Task: estimate the ωB97X-D3(BJ) result for the homogeneous gas-phase protolytic reaction between RuF5 and HI producing RuF4I and HF.
Answer: Ru-I distance (new bond in the first product) 2.48 Å, Ru-I Mayer bond order (new bond in the first product) 1.30, Hirshfeld charge on the Ru in the first product 0.82 e, H-F distance (new bond in the second product) 0.93 Å and H-F Mayer bond order (new bond in the second product) 0.97

Q: What does ωB97X-V give for the gas-phase protolysis Ru(Me-amd)2(CO)2 + HI → Ru(Me-amd)I(CO)2 + HMe-amd (HMe-amd: N,N'-dimethylacetamidine, Me-amd: N,N'-dimethylacetamidinate)?
A: The Ru-I distance (new bond in the first product) is 2.64 Å, the Ru-I Mayer bond order (new bond in the first product) is 0.97 and the Hirshfeld charge on the Ru in the first product is 0.40 e.